Calculated properties

| Compound | Case | Method | Remark | Result |
|---|---|---|---|---|
| methyl-functionalized amorphous SiO2 (model of SiOCH) with 2.8 Si-CH3/nm² and 1.4 OH/nm² | reaction O-H* + Ru(EtCp)2 → O-Ru(EtCp)* + EtCpH (Ru(EtCp)2 = bis(ethylcyclopentadienyl)ruthenium), 1.45 nm² slab cell, gas phase at 10 Pa | transition-state theory on r2SCAN+rVV10 | this method missed its lab check on sticking probabilities; a higher saddle may lie on the way; one patch of a glass that a learned potential made; the product can fall back, so it assumes a further step that takes 1 s; the slab may have a lower form | log10(net TOF / s⁻¹) at 150 °C, without competing reactions -18.6; log10(net TOF / s⁻¹) at 250 °C, without competing reactions -14.5; log10(net TOF / s⁻¹) at 350 °C, without competing reactions -11.5; log10(net TOF / s⁻¹) at 450 °C, without competing reactions -9.5 |
| amorphous Si3N4 with surface densities of 4.3 NH2 and 4.3 NH per nm² | Mo(CO)6 adsorbed on a full inhibitor layer of trichloro(propyl)silane (bound by Si(nPr)Cl3 + H* → SiC3H7Cl2* + HCl; 2.6 per nm²), 1.16 nm² slab cell, gas phase at 10 Pa | transition-state theory on optB88-vdW//r2SCAN+rVV10 | not checked against measurements; one patch of a glass that a learned potential made; the slab has a lower form; with estimated vibrations | log10 of the equilibrium site occupancy (fraction of sites) by the intact molecule at 250 °C, neglecting reactions -5.6 |